formula, system, theory, remark, "migration barrier in the easiest direction minus the bulk's, plus the segregation energy [eV]"
diffusion of the Si self-interstitial along the coincidence interface of tetragonal MoSi2(110) with Ti(0001), "matched at 4:9 surface cells, rotated by 0.1°, Ti strained by 2.8% and 2.5%", r2SCAN, "this method missed its lab check; an idealized interface; metastable, as the host can rebuild around the defect; the defect probably lies lower away from the interface", -3.75
diffusion of the Si vacancy along the coincidence interface of tetragonal MoSi2(110) with N-terminated TiN(111), "matched at 4:9 surface cells, rotated by 0.1°, TiN strained by 0.9% and 0.6%", r2SCAN, this method missed its lab check; an idealized interface, -0.63
diffusion of the Si self-interstitial along the (211) twin boundary in C11b MoSi2, -, r2SCAN, not checked against measurements, -2.82
diffusion of the Al self-interstitial along the Σ3 (112)[1-10] symmetric tilt grain boundary in CsCl-type RuAl, -, r2SCAN, "not checked against measurements; the defect's lowest form includes an antisite, and might come apart; a path might leave an antisite behind", -0.96